Relaxed structures from a DFT study of Ce in place of Zn at the 180° domain wall on (21-30) in wurtzite ZnO

They can include metastable forms and reference structures, such as a clean host or a free molecule. Learned potentials proposed many of the starting structures, and made any amorphous part.

The defect with the wall at one place (CeO108Zn107, charge +2), relaxed in r2SCAN+rVV10:
216
Lattice="10.3901 0 0 0 8.5351 0 -0.0003 3.0373 28.6637" pbc="T T T"
O 2.875 0.25 0.39
Zn 4.9 0.246 0.391
O 8.07 0.25 0.392
Zn 10.096 0.247 0.39
O 0.281 2.052 0.742
O 5.474 2.053 0.747
Zn 2.307 2.055 0.751
Zn 7.499 2.055 0.752
O 2.884 5.743 1.464
Zn 4.908 5.734 1.465
O 8.078 5.743 1.465
Zn 10.102 5.735 1.459
O 0.31 7.555 1.78
Zn 2.281 7.561 1.774
O 5.503 7.557 1.786
Zn 7.474 7.56 1.775
O 2.91 2.689 2.497
Zn 4.878 2.682 2.481
O 8.104 2.69 2.497
Zn 10.072 2.682 2.473
O 0.316 4.501 2.838
Zn 2.285 4.513 2.834
Zn 7.477 4.513 2.834
O 5.509 4.503 2.852
O 2.913 8.177 3.547
Zn 4.88 8.173 3.534
O 8.107 8.177 3.547
Zn 10.075 8.171 3.527
O 0.318 1.458 3.886
Zn 2.286 1.464 3.885
O 5.511 1.462 3.9
Zn 7.478 1.463 3.884
O 2.917 5.125 4.608
Zn 4.884 5.121 4.593
O 8.109 5.125 4.609
Zn 10.077 5.122 4.573
O 0.319 6.945 4.94
Zn 2.29 6.952 4.927
Zn 7.482 6.952 4.926
O 5.513 6.949 4.951
Zn 4.886 2.073 5.636
Zn 10.079 2.069 5.617
O 2.918 2.076 5.66
O 8.11 2.078 5.659
O 0.323 3.892 5.981
Zn 2.292 3.901 5.983
O 5.511 3.899 6.017
Zn 7.478 3.901 5.981
O 2.915 7.563 6.712
Zn 4.883 7.561 6.683
O 8.11 7.563 6.71
Zn 10.079 7.556 6.671
O 0.319 0.844 7.04
Zn 2.287 0.852 7.032
Zn 7.48 0.852 7.03
O 5.512 0.851 7.067
Zn 4.883 4.516 7.745
Zn 10.068 4.515 7.69
O 2.915 4.516 7.77
O 8.102 4.515 7.772
O 0.312 6.327 8.102
Zn 2.281 6.34 8.077
O 5.503 6.344 8.124
Zn 7.469 6.341 8.074
O 2.903 1.465 8.826
Zn 4.869 1.467 8.786
O 8.104 1.467 8.823
Zn 10.069 1.463 8.753
O 0.315 3.29 9.121
Zn 2.284 3.29 9.128
Zn 7.457 3.284 9.125
O 5.495 3.289 9.192
Zn 10.062 6.933 9.82
Zn 4.862 6.956 9.848
O 2.893 6.946 9.877
O 8.097 6.957 9.868
O 0.317 8.753 10.174
Zn 2.289 8.773 10.198
O 5.485 8.786 10.236
Zn 7.447 8.772 10.176
Zn 10.032 3.974 10.773
O 2.903 3.912 10.941
Zn 4.877 3.926 10.91
O 8.084 3.915 10.932
Zn 2.297 5.733 11.24
Zn 7.47 5.74 11.218
O 0.258 5.741 11.304
O 5.455 5.74 11.279
Zn 10.037 9.358 11.835
O 2.882 9.388 11.986
Zn 4.917 9.404 11.959
O 8.044 9.405 11.962
O 0.297 2.658 12.152
Zn 2.363 2.657 12.268
Zn 7.473 2.683 12.285
O 5.493 2.707 12.381
O 2.324 6.339 13.136
Zn 5.485 6.375 13.11
O 7.524 6.364 13.105
Zn 0.317 6.522 13.082
Zn 2.921 8.149 13.5
O 4.939 8.179 13.502
Zn 8.074 8.18 13.481
O 10.126 8.307 13.507
O 8.019 3.272 14.147
Ce 0.019 3.291 14.17
O 2.298 3.284 14.191
Zn 5.342 3.29 14.181
O 4.938 5.124 14.534
Zn 2.954 5.156 14.537
Zn 8.024 5.235 14.554
O 10.084 5.373 14.578
O 7.497 8.746 15.249
Zn 0.369 8.67 15.32
O 2.324 8.774 15.251
Zn 5.52 8.758 15.263
Zn 2.96 2.045 15.646
O 4.941 2.087 15.601
Zn 8.028 1.999 15.706
O 10.082 1.946 15.791
O 2.326 5.716 16.295
O 7.487 5.714 16.324
Zn 5.514 5.737 16.354
Zn 0.378 5.79 16.438
Zn 8.11 7.546 16.713
Zn 2.947 7.553 16.703
O 4.907 7.564 16.668
O 10.08 7.564 16.733
O 2.32 2.671 17.363
Zn 5.512 2.689 17.432
O 7.484 2.68 17.396
Zn 0.373 2.659 17.553
O 4.897 4.513 17.721
O 10.099 4.486 17.698
Zn 2.936 4.506 17.755
Zn 8.122 4.506 17.763
O 2.293 8.161 18.422
O 7.486 8.166 18.433
Zn 0.328 8.173 18.518
Zn 5.518 8.163 18.468
Zn 2.93 9.979 18.828
O 4.891 9.99 18.782
Zn 8.103 9.984 18.845
O 10.071 9.98 18.855
Zn 0.314 5.112 19.529
O 2.279 5.113 19.47
Zn 5.519 5.12 19.52
O 7.489 5.115 19.482
O 4.88 6.941 19.833
Zn 2.913 6.937 19.867
Zn 8.104 6.943 19.876
O 10.073 6.927 19.85
O 2.284 10.603 20.542
Zn 0.319 10.601 20.636
Zn 5.502 10.602 20.583
O 7.47 10.605 20.559
Zn 2.91 3.897 20.915
O 4.877 3.896 20.882
Zn 8.1 3.895 20.926
O 10.07 3.893 20.891
Zn 0.308 7.545 21.638
O 2.276 7.554 21.591
Zn 5.5 7.553 21.624
O 7.469 7.555 21.599
O 4.872 9.377 21.949
Zn 2.905 9.377 21.979
Zn 8.094 9.378 21.988
O 10.064 9.364 21.975
O 2.275 4.507 22.643
Zn 0.307 4.505 22.679
Zn 5.5 4.504 22.67
O 7.469 4.509 22.652
Zn 2.904 6.332 23.022
O 4.871 6.328 22.998
Zn 8.096 6.333 23.027
O 10.065 6.324 23.008
Zn 0.306 9.986 23.75
O 2.276 9.992 23.712
Zn 5.499 9.989 23.732
O 7.468 9.993 23.72
O 4.873 3.282 24.047
Zn 2.906 3.285 24.065
Zn 8.1 3.285 24.07
O 10.069 3.279 24.051
Zn 0.31 6.94 24.778
O 2.279 6.943 24.759
Zn 5.504 6.941 24.772
O 7.472 6.944 24.764
Zn 2.911 8.766 25.126
O 4.877 8.763 25.112
Zn 8.104 8.766 25.13
O 10.071 8.758 25.122
Zn 0.312 3.891 25.825
O 2.281 3.901 25.808
Zn 5.506 3.892 25.821
O 7.475 3.901 25.812
Zn 2.913 5.722 26.176
O 4.881 5.715 26.161
Zn 8.107 5.722 26.179
O 10.076 5.713 26.164
Zn 0.317 9.379 26.889
O 2.288 9.384 26.875
Zn 5.51 9.379 26.884
O 7.48 9.384 26.878
Zn 2.884 11.206 27.194
O 4.908 11.198 27.194
Zn 8.078 11.206 27.196
O 10.102 11.197 27.194
Zn 0.292 6.349 27.905
Zn 5.484 6.348 27.906
O 2.318 6.352 27.911
O 7.51 6.35 27.914
Zn 2.892 8.158 28.267
O 4.917 8.155 28.27
Zn 8.083 8.157 28.268
O 10.109 8.152 28.267

The defect with the wall at one place (CeO108Zn107, charge +2), relaxed in r2SCAN+rVV10:
216
Lattice="10.3901 0 0 0 8.5351 0 -0.0003 3.0373 28.6637" pbc="T T T"
O 2.878 0.25 0.392
Zn 4.904 0.247 0.393
Zn 10.099 0.247 0.39
O 8.073 0.25 0.393
O 0.284 2.052 0.744
O 5.477 2.054 0.749
Zn 2.31 2.056 0.753
Zn 7.503 2.055 0.753
O 2.888 5.744 1.463
Zn 4.911 5.736 1.464
O 8.081 5.744 1.463
Zn 10.106 5.736 1.456
O 0.313 7.556 1.782
Zn 2.284 7.562 1.777
O 5.507 7.558 1.789
Zn 7.477 7.561 1.776
O 2.913 2.69 2.499
Zn 4.881 2.683 2.483
O 8.107 2.691 2.499
Zn 10.076 2.682 2.475
O 0.32 4.503 2.836
Zn 2.289 4.515 2.833
Zn 7.481 4.514 2.832
O 5.512 4.505 2.852
Zn 4.883 8.175 3.537
O 8.111 8.178 3.549
Zn 10.078 8.172 3.529
O 2.916 8.177 3.551
O 0.321 1.458 3.888
Zn 2.289 1.465 3.887
O 5.514 1.463 3.903
Zn 7.482 1.464 3.885
O 2.921 5.128 4.607
Zn 4.887 5.125 4.592
O 8.113 5.128 4.606
Zn 10.08 5.126 4.569
O 0.323 6.947 4.944
Zn 2.294 6.954 4.933
Zn 7.486 6.955 4.929
O 5.517 6.951 4.956
Zn 4.89 2.074 5.639
Zn 10.083 2.068 5.62
O 2.921 2.077 5.663
O 8.114 2.079 5.662
O 0.327 3.893 5.975
Zn 2.296 3.903 5.98
O 5.515 3.901 6.016
Zn 7.481 3.903 5.976
O 2.918 7.565 6.719
Zn 4.887 7.565 6.688
O 8.114 7.566 6.714
Zn 10.083 7.558 6.675
O 0.322 0.847 7.046
Zn 2.291 0.855 7.036
Zn 7.483 0.855 7.033
O 5.515 0.855 7.073
Zn 4.886 4.52 7.742
Zn 10.071 4.517 7.681
O 2.919 4.519 7.766
O 8.105 4.52 7.765
O 0.316 6.326 8.107
Zn 2.287 6.34 8.088
O 5.506 6.347 8.13
Zn 7.473 6.345 8.08
O 2.908 1.468 8.833
Zn 4.876 1.469 8.795
O 8.105 1.471 8.83
Zn 10.073 1.463 8.762
O 0.32 3.294 9.11
Zn 2.29 3.297 9.127
Zn 7.458 3.292 9.115
O 5.496 3.297 9.19
Zn 10.064 6.934 9.818
Zn 4.857 6.963 9.848
O 2.889 6.94 9.893
O 8.101 6.956 9.876
O 0.315 8.752 10.18
Zn 2.285 8.771 10.191
O 5.486 8.789 10.247
Zn 7.447 8.772 10.174
Zn 10.036 3.977 10.756
O 2.897 3.921 10.938
Zn 4.87 3.925 10.909
O 8.09 3.926 10.919
Zn 7.432 5.746 11.236
O 0.278 5.741 11.334
Zn 2.263 5.745 11.288
O 5.474 5.744 11.297
Zn 10.034 9.33 11.869
O 2.891 9.381 12.003
Zn 4.867 9.397 11.982
O 8.082 9.396 11.982
O 0.289 2.656 12.129
Zn 7.465 2.678 12.239
Zn 2.358 2.665 12.261
O 5.49 2.702 12.363
Zn 4.882 6.384 13.017
O 8.024 6.381 13.012
Zn 10.021 6.529 12.977
O 2.854 6.334 13.069
Zn 2.315 8.161 13.4
O 5.427 8.194 13.416
Zn 7.438 8.203 13.366
O 0.265 8.296 13.415
O 7.914 3.291 14.143
Ce 10.37 3.304 14.137
O 2.257 3.284 14.183
Zn 5.476 3.292 14.182
O 4.999 5.107 14.544
Zn 2.953 5.104 14.58
Zn 7.916 5.246 14.55
O 10.111 5.347 14.593
Zn 0.342 8.679 15.344
O 7.507 8.742 15.253
O 2.343 8.776 15.267
Zn 5.469 8.762 15.291
Zn 2.964 2.05 15.62
O 4.944 2.096 15.585
Zn 8.01 1.992 15.697
O 10.061 1.954 15.764
O 2.326 5.71 16.302
O 7.479 5.72 16.328
Zn 5.5 5.735 16.36
Zn 0.374 5.782 16.434
Zn 2.934 7.553 16.699
O 4.896 7.56 16.676
Zn 8.104 7.554 16.705
O 10.076 7.557 16.735
O 2.317 2.667 17.348
Zn 5.506 2.689 17.425
O 7.479 2.683 17.39
Zn 0.37 2.657 17.532
O 4.891 4.51 17.729
O 10.097 4.483 17.702
Zn 2.931 4.496 17.766
Zn 8.121 4.504 17.761
O 2.289 8.156 18.425
O 7.484 8.164 18.433
Zn 0.326 8.17 18.522
Zn 5.518 8.163 18.475
Zn 2.923 9.977 18.816
O 4.887 9.989 18.777
Zn 8.1 9.985 18.837
O 10.07 9.982 18.841
Zn 0.31 5.109 19.53
O 2.276 5.11 19.476
Zn 5.518 5.117 19.523
O 7.487 5.114 19.48
O 4.879 6.938 19.836
Zn 2.912 6.934 19.869
Zn 8.101 6.942 19.874
O 10.07 6.925 19.852
O 2.283 10.6 20.535
Zn 0.316 10.599 20.625
Zn 5.5 10.601 20.578
O 7.468 10.603 20.554
Zn 2.908 3.893 20.917
O 4.875 3.893 20.885
Zn 8.098 3.893 20.924
O 10.068 3.889 20.893
Zn 0.307 7.544 21.638
O 2.275 7.552 21.593
Zn 5.499 7.551 21.626
O 7.468 7.554 21.599
O 4.871 9.376 21.947
Zn 2.903 9.376 21.974
Zn 8.094 9.377 21.983
O 10.063 9.365 21.969
O 2.275 4.505 22.645
Zn 0.306 4.503 22.678
Zn 5.499 4.503 22.671
O 7.468 4.507 22.652
Zn 2.903 6.33 23.022
O 4.871 6.327 23
Zn 8.096 6.332 23.026
O 10.065 6.322 23.009
Zn 0.306 9.985 23.744
O 2.276 9.991 23.709
Zn 5.499 9.988 23.729
O 7.468 9.992 23.717
O 4.873 3.28 24.049
Zn 2.906 3.283 24.066
Zn 8.1 3.283 24.069
O 10.069 3.278 24.052
Zn 0.311 6.939 24.778
O 2.28 6.942 24.76
Zn 5.505 6.94 24.773
O 7.473 6.943 24.764
Zn 2.911 8.765 25.123
O 4.878 8.762 25.111
Zn 8.105 8.765 25.128
O 10.072 8.758 25.119
Zn 0.313 3.89 25.824
O 2.283 3.9 25.809
Zn 5.508 3.891 25.822
O 7.477 3.901 25.812
Zn 2.915 5.721 26.177
O 4.883 5.714 26.163
Zn 8.109 5.721 26.179
O 10.077 5.712 26.165
Zn 0.32 9.379 26.886
O 2.29 9.384 26.874
Zn 5.512 9.379 26.882
O 7.482 9.384 26.877
Zn 2.887 11.206 27.195
O 4.91 11.198 27.196
Zn 8.08 11.205 27.196
O 10.104 11.196 27.195
Zn 0.294 6.348 27.905
Zn 5.487 6.348 27.907
O 2.321 6.352 27.913
O 7.513 6.35 27.914
Zn 2.895 8.158 28.266
O 4.92 8.155 28.269
Zn 8.086 8.157 28.266
O 10.111 8.152 28.265

The defect with the wall at one place (CeO108Zn107, charge +2), relaxed in r2SCAN+rVV10:
216
Lattice="10.3901 0 0 0 8.5351 0 -0.0003 3.0373 28.6637" pbc="T T T"
O 2.879 0.25 0.394
Zn 4.904 0.247 0.394
O 8.072 0.249 0.394
Zn 10.097 0.247 0.394
O 0.283 2.052 0.747
O 5.476 2.055 0.748
Zn 2.309 2.055 0.753
Zn 7.502 2.056 0.754
O 2.887 5.745 1.464
Zn 4.911 5.736 1.464
O 8.079 5.744 1.466
Zn 10.103 5.737 1.461
O 0.311 7.557 1.786
Zn 2.282 7.561 1.777
O 5.506 7.558 1.79
Zn 7.476 7.562 1.779
O 2.911 2.692 2.498
Zn 4.88 2.685 2.482
O 8.105 2.691 2.5
Zn 10.073 2.684 2.477
O 0.317 4.504 2.842
Zn 2.286 4.516 2.833
Zn 7.479 4.515 2.837
O 5.51 4.506 2.852
Zn 4.881 8.176 3.537
Zn 10.075 8.173 3.533
O 2.914 8.179 3.55
O 8.108 8.178 3.554
O 0.318 1.46 3.891
Zn 2.286 1.466 3.884
O 5.512 1.464 3.901
Zn 7.479 1.466 3.888
O 2.918 5.131 4.606
Zn 4.884 5.127 4.591
O 8.109 5.128 4.614
Zn 10.076 5.127 4.575
O 0.319 6.949 4.949
Zn 2.29 6.956 4.931
Zn 7.483 6.955 4.936
O 5.514 6.952 4.955
Zn 4.886 2.077 5.636
Zn 10.078 2.072 5.622
O 2.918 2.081 5.659
O 8.11 2.081 5.665
O 0.321 3.897 5.985
Zn 2.29 3.906 5.977
O 5.513 3.903 6.013
Zn 7.479 3.905 5.988
O 2.915 7.569 6.716
Zn 4.884 7.566 6.688
O 8.109 7.566 6.723
Zn 10.078 7.561 6.68
O 0.318 0.85 7.049
Zn 2.286 0.859 7.03
Zn 7.478 0.857 7.037
O 5.51 0.857 7.068
Zn 4.882 4.523 7.738
Zn 10.065 4.521 7.692
O 2.914 4.524 7.761
O 8.1 4.52 7.78
O 0.312 6.331 8.114
Zn 2.283 6.344 8.081
O 5.503 6.348 8.128
Zn 7.47 6.347 8.093
O 2.899 1.477 8.826
Zn 4.868 1.473 8.788
O 8.102 1.472 8.832
Zn 10.068 1.467 8.764
O 0.307 3.3 9.128
Zn 2.276 3.304 9.119
Zn 7.458 3.291 9.137
O 5.495 3.297 9.183
Zn 10.06 6.936 9.829
Zn 4.861 6.962 9.849
O 2.89 6.948 9.884
O 8.096 6.956 9.893
O 0.304 8.759 10.187
Zn 2.273 8.774 10.175
O 5.486 8.791 10.23
Zn 7.447 8.779 10.182
Zn 10.013 3.968 10.781
O 2.9 3.938 10.918
Zn 4.874 3.941 10.892
O 8.066 3.903 10.956
O 0.269 5.739 11.337
Zn 7.447 5.742 11.258
Zn 2.246 5.75 11.262
O 5.485 5.752 11.298
Zn 10.007 9.346 11.871
O 2.899 9.378 11.98
Zn 4.877 9.38 11.968
O 8.057 9.407 11.995
O 0.318 2.655 12.148
Zn 2.366 2.663 12.224
Zn 7.409 2.685 12.319
O 5.433 2.709 12.375
O 2.886 6.361 13.044
Zn 4.871 6.377 13.03
Zn 10.02 6.497 13.018
O 8.064 6.332 13.063
Zn 2.297 8.191 13.375
O 5.448 8.19 13.402
Zn 7.462 8.169 13.366
O 0.252 8.295 13.4
Zn 4.923 3.302 14.121
O 8.116 3.303 14.114
Ce 0.003 3.317 14.151
O 2.453 3.284 14.151
Zn 7.422 5.135 14.448
O 5.371 5.124 14.475
Zn 2.482 5.244 14.526
O 0.288 5.375 14.521
O 7.524 8.76 15.24
Zn 0.318 8.663 15.327
O 2.324 8.745 15.26
Zn 5.488 8.783 15.268
O 4.887 2.083 15.594
Zn 2.906 2.005 15.678
Zn 8.034 2.011 15.667
O 10.106 1.953 15.774
O 7.511 5.707 16.298
O 2.384 5.726 16.369
Zn 5.493 5.745 16.38
Zn 0.394 5.797 16.494
Zn 8.096 7.533 16.674
Zn 2.964 7.575 16.717
O 4.921 7.576 16.663
O 10.073 7.556 16.736
O 2.306 2.668 17.384
Zn 5.52 2.679 17.4
O 7.491 2.676 17.367
Zn 0.36 2.653 17.555
O 4.915 4.501 17.729
Zn 8.114 4.51 17.735
O 10.098 4.481 17.707
Zn 2.96 4.48 17.792
O 2.294 8.164 18.436
O 7.497 8.155 18.416
Zn 0.329 8.173 18.522
Zn 5.535 8.166 18.472
Zn 2.938 9.976 18.842
O 4.899 9.992 18.771
Zn 8.097 9.979 18.823
O 10.066 9.975 18.858
Zn 0.317 5.104 19.54
O 2.283 5.107 19.489
Zn 5.535 5.115 19.528
O 7.502 5.107 19.472
O 4.887 6.936 19.826
Zn 2.919 6.933 19.872
Zn 8.11 6.939 19.862
O 10.08 6.921 19.851
O 7.475 10.598 20.546
Zn 0.321 10.594 20.637
O 2.288 10.601 20.552
Zn 5.508 10.6 20.576
Zn 2.916 3.893 20.93
O 4.882 3.892 20.885
Zn 8.105 3.888 20.919
O 10.074 3.885 20.9
Zn 0.313 7.54 21.64
O 2.282 7.55 21.596
Zn 5.506 7.548 21.62
O 7.475 7.548 21.59
O 4.878 9.374 21.944
Zn 2.911 9.372 21.985
Zn 8.098 9.373 21.979
O 10.067 9.358 21.977
O 7.475 4.503 22.648
Zn 0.31 4.5 22.685
O 2.279 4.505 22.655
Zn 5.507 4.501 22.673
Zn 2.909 6.33 23.027
O 4.878 6.326 22.997
Zn 8.1 6.329 23.022
O 10.069 6.32 23.011
O 2.28 9.989 23.716
Zn 5.504 9.985 23.728
O 7.473 9.988 23.713
Zn 0.31 9.982 23.75
O 4.878 3.278 24.049
Zn 2.911 3.28 24.073
Zn 8.104 3.28 24.068
O 10.072 3.274 24.057
Zn 0.314 6.937 24.78
O 2.283 6.941 24.763
Zn 5.509 6.939 24.771
O 7.477 6.94 24.76
Zn 2.915 8.763 25.129
O 4.882 8.761 25.111
Zn 8.107 8.763 25.127
O 10.074 8.756 25.124
Zn 0.315 3.889 25.828
O 2.285 3.899 25.813
Zn 5.511 3.889 25.823
O 7.48 3.898 25.811
Zn 2.917 5.72 26.179
O 4.886 5.713 26.161
Zn 8.111 5.72 26.178
O 10.079 5.71 26.166
Zn 0.32 9.378 26.891
O 2.291 9.382 26.877
Zn 5.514 9.379 26.883
O 7.484 9.382 26.876
Zn 2.888 11.204 27.198
O 4.912 11.197 27.197
Zn 8.081 11.204 27.198
O 10.105 11.195 27.199
Zn 0.294 6.348 27.907
Zn 5.489 6.348 27.905
O 7.514 6.349 27.913
O 2.32 6.351 27.913
Zn 2.896 8.156 28.268
O 4.921 8.155 28.269
Zn 8.086 8.156 28.268
O 10.112 8.152 28.27

The defect with the wall at one place (CeO108Zn107, charge +2), relaxed in r2SCAN+rVV10:
216
Lattice="10.3901 0 0 0 8.5351 0 -0.0003 3.0373 28.6637" pbc="T T T"
O 2.882 0.248 0.393
Zn 4.907 0.248 0.395
O 8.074 0.246 0.391
Zn 10.1 0.246 0.391
O 0.284 2.052 0.746
Zn 2.31 2.053 0.754
O 5.48 2.055 0.751
Zn 7.506 2.052 0.754
O 2.888 5.742 1.466
Zn 4.911 5.735 1.468
O 8.079 5.74 1.466
Zn 10.103 5.735 1.462
O 0.311 7.556 1.785
Zn 2.282 7.559 1.775
O 5.506 7.558 1.79
Zn 7.477 7.559 1.776
O 2.91 2.689 2.5
Zn 4.878 2.683 2.483
O 8.103 2.688 2.502
Zn 10.072 2.682 2.477
O 0.314 4.502 2.844
Zn 2.284 4.513 2.833
Zn 7.477 4.512 2.837
O 5.509 4.504 2.855
O 2.91 8.177 3.549
Zn 4.877 8.174 3.537
Zn 10.071 8.172 3.531
O 8.104 8.176 3.553
O 0.312 1.458 3.893
Zn 2.281 1.463 3.885
O 5.507 1.462 3.904
Zn 7.475 1.463 3.889
O 2.911 5.127 4.607
Zn 4.878 5.123 4.594
O 8.103 5.125 4.616
Zn 10.07 5.123 4.578
O 0.311 6.946 4.947
Zn 2.282 6.953 4.928
Zn 7.476 6.953 4.933
O 5.507 6.95 4.955
Zn 4.877 2.074 5.638
Zn 10.069 2.069 5.624
O 2.909 2.077 5.66
O 8.101 2.078 5.668
O 0.311 3.893 5.991
Zn 2.28 3.902 5.977
O 5.503 3.9 6.017
Zn 7.47 3.902 5.99
O 2.903 7.566 6.712
Zn 4.872 7.564 6.685
O 8.098 7.564 6.721
Zn 10.067 7.558 6.676
Zn 2.275 0.855 7.031
Zn 7.465 0.854 7.039
O 0.305 0.847 7.051
O 5.497 0.855 7.072
Zn 4.868 4.518 7.741
Zn 10.052 4.516 7.699
O 2.9 4.519 7.762
O 8.087 4.516 7.785
O 0.297 6.33 8.111
Zn 2.269 6.341 8.076
O 5.489 6.344 8.124
Zn 7.455 6.345 8.089
O 2.884 1.473 8.826
Zn 4.853 1.47 8.793
O 8.083 1.468 8.837
Zn 10.048 1.462 8.764
O 0.287 3.292 9.137
Zn 2.258 3.299 9.119
Zn 7.442 3.289 9.142
O 5.479 3.296 9.189
Zn 10.042 6.941 9.821
Zn 4.843 6.96 9.842
O 2.873 6.949 9.874
O 8.079 6.955 9.889
O 0.284 8.763 10.197
Zn 2.256 8.773 10.181
O 5.468 8.787 10.237
Zn 7.43 8.776 10.192
Zn 9.998 3.956 10.792
O 2.864 3.934 10.917
Zn 4.838 3.935 10.896
O 8.049 3.894 10.968
Zn 7.428 5.739 11.25
O 0.247 5.736 11.32
O 5.467 5.748 11.289
Zn 2.227 5.752 11.252
Zn 9.988 9.359 11.875
O 2.866 9.374 11.984
Zn 4.84 9.378 11.968
O 8.039 9.409 12.002
O 0.298 2.669 12.203
Zn 2.336 2.664 12.24
Zn 7.325 2.671 12.293
O 5.369 2.707 12.383
O 2.86 6.377 13.024
Zn 4.838 6.377 13.011
Zn 10.01 6.487 12.997
O 8.054 6.326 13.055
Zn 2.238 8.199 13.405
O 5.474 8.184 13.405
Zn 7.438 8.171 13.402
O 0.254 8.286 13.404
O 2.607 3.3 14.14
Zn 4.728 3.301 14.132
O 8.003 3.288 14.119
Ce 10.209 3.343 14.172
Zn 7.328 5.145 14.407
O 5.312 5.128 14.465
Zn 2.467 5.249 14.504
O 0.306 5.366 14.497
O 2.859 8.744 15.167
Zn 10.068 8.702 15.208
Zn 4.901 8.772 15.158
O 8.048 8.788 15.155
Zn 7.357 2.012 15.531
O 5.337 2.1 15.533
O 0.308 1.965 15.683
Zn 2.455 2.001 15.651
O 7.513 5.697 16.264
O 2.394 5.726 16.357
Zn 5.487 5.741 16.364
Zn 0.41 5.82 16.473
Zn 8.056 7.508 16.697
O 4.967 7.568 16.683
O 10.093 7.559 16.74
Zn 2.959 7.552 16.753
O 7.519 2.664 17.348
O 2.39 2.681 17.433
Zn 5.497 2.687 17.452
Zn 0.406 2.677 17.587
O 4.938 4.514 17.74
Zn 8.122 4.489 17.7
O 10.115 4.485 17.674
Zn 2.987 4.507 17.796
O 2.309 8.169 18.447
O 7.515 8.16 18.422
Zn 0.34 8.181 18.503
Zn 5.553 8.164 18.474
O 4.924 9.984 18.802
Zn 8.118 9.994 18.792
O 10.09 9.986 18.846
Zn 2.968 9.97 18.872
O 7.533 5.107 19.448
Zn 0.326 5.113 19.522
O 2.293 5.117 19.491
Zn 5.567 5.125 19.534
O 4.904 6.939 19.836
O 10.102 6.931 19.845
Zn 2.937 6.935 19.886
Zn 8.134 6.938 19.862
O 7.505 10.597 20.535
Zn 0.335 10.596 20.637
O 2.301 10.605 20.569
Zn 5.542 10.605 20.596
Zn 2.934 3.899 20.928
O 4.903 3.896 20.883
Zn 8.125 3.891 20.905
O 10.095 3.892 20.886
Zn 0.331 7.543 21.636
O 7.493 7.547 21.587
O 2.299 7.556 21.605
Zn 5.525 7.552 21.627
Zn 2.929 9.377 21.997
O 4.897 9.376 21.954
Zn 8.115 9.374 21.972
O 10.085 9.36 21.975
O 7.492 4.503 22.636
Zn 0.327 4.503 22.676
O 2.296 4.508 22.654
Zn 5.523 4.503 22.674
Zn 2.925 6.332 23.032
O 4.894 6.327 23
Zn 8.116 6.329 23.02
O 10.085 6.322 23.007
O 2.293 9.992 23.725
Zn 5.521 9.987 23.738
O 7.49 9.989 23.709
Zn 0.323 9.984 23.75
O 4.893 3.281 24.05
O 10.086 3.278 24.049
Zn 2.925 3.284 24.073
Zn 8.118 3.282 24.061
Zn 0.326 6.938 24.778
O 2.295 6.942 24.766
Zn 5.523 6.94 24.775
O 7.49 6.939 24.758
Zn 2.927 8.763 25.135
O 4.894 8.761 25.116
Zn 8.119 8.763 25.125
O 10.086 8.756 25.123
Zn 0.325 3.889 25.824
O 2.295 3.9 25.813
Zn 5.522 3.891 25.825
O 7.491 3.898 25.805
Zn 2.927 5.72 26.182
O 4.895 5.714 26.164
Zn 8.121 5.719 26.177
O 10.089 5.711 26.165
Zn 0.328 9.378 26.891
O 2.299 9.382 26.881
Zn 5.523 9.379 26.888
O 7.493 9.38 26.874
Zn 2.896 11.204 27.197
O 4.92 11.198 27.198
Zn 8.089 11.203 27.193
O 10.113 11.196 27.196
Zn 0.3 6.348 27.907
O 2.326 6.349 27.916
Zn 5.495 6.349 27.908
O 7.521 6.346 27.913
Zn 2.901 8.155 28.27
O 4.927 8.155 28.273
Zn 8.092 8.154 28.267
O 10.117 8.152 28.271
